First-principles data

r²SCAN predicts that Pd2ClF3 (Pmn21) has a net magnetization of 0.0 μB/atom.
r2SCAN+rVV10 predicts that Ge3O4F4 (P21/c) has a bulk modulus B0 of 79 GPa.